Simulation summary

Hf2TaVS4Se4 in C2/m, monoclinic by DFT-LDA (remark: doubtful: it includes the strain energy of another functional's geometry) -> energy of mixing from HfTaS2Se2 and HfVS2Se2 in the P2/m structure 4.583 meV/atom